DFT results

We ran r2SCAN+U on m-LaVO₄ (temperature: 600) and found that its maximum directional κ_L at 600 K from the r2SCAN+U phonon Boltzmann transport equation is 1.63 W m⁻¹ K⁻¹, its average κ_L at 600 K without isotope scattering (r2SCAN+U, phonon BTE) is 1.45 W m⁻¹ K⁻¹, its Γ_4ph/Γ_total of heat-carrying phonons at 600 K (r2SCAN+U, BTE) is 16.1 %, its phonon mean free path at 50% cumulative lattice thermal conductivity at 600 K (BTE, r2SCAN+U) is 4.2 nm, its lattice thermal conductivity along the a axis at 600 K from the Boltzmann transport equation with r2SCAN+U is 1.32 W m⁻¹ K⁻¹ and its lattice thermal conductivity along the b axis at 600 K (BTE, r2SCAN+U) is 1.39 W m⁻¹ K⁻¹.